Computed values

Cu4AgSn (C2) | PBEsol | energy of formation: 0.04 eV/atom
Ca2GdIr2Ga7 (R-3m) | PBE+U | calculated gap between filled and empty bands at the mesh's k-points, which can be wider than the band gap (0 if under 0.1 eV): 0.00 eV